First-principles data

r²SCAN gives Nb5Ge3B (space group P63/mcm, #193) a computed energy band gap of 0.00 eV.
PBEsol predicts that Co4ZrP2 (space group P42/mnm, #136) has a ρ of 7.96 g/cc and a density of states at the Fermi energy of 1.11 per eV per atom.
r²SCAN predicts that CuZnBS3 (space group Cc) has a formation energy of -0.60 eV per atom.
PBE gives AuNa7 (space group Fm-3m, #225) a formation energy of -0.04 eV per atom.
r²SCAN predicts that ScYO3 (space group R-3, #148) has a ρ of 4.63 g/cc, a decomposition energy (negative if stable) of 61 meV per atom and an atomization energy per atom of 7.14 eV per atom. In the lab, ScYO3 (perovskite, Pnma) shows a density of 4.931 g/cm³ (from unit-cell volume).
G0W0 with the Bethe-Salpeter equation (from r2SCAN) gives MgKBr3 (space group Pm, #6) a computed G0W0+BSE optical gap of 6.06 eV, a G0W0-BSE energy of the first direct exciton of 6.10 eV and a computed exciton binding energy included in the optical gap of 0.81 eV.
r²SCAN predicts that Na2CuO4H4 (space group P21/c, #14) has a current spin polarization along the optimal direction of 0.0 %, a max. AM spin splitting of 0.00 eV, an average altermagnetic spin splitting of 0.000 eV and an energy by which the lowest altermagnetic ordering is favored over its best non-AM competitor of -0.2 meV per magnetic atom.
r²SCAN predicts that Sn2HgSr4 (space group R-3m, #166) has an atomic volume of 37.0 Å³ per atom.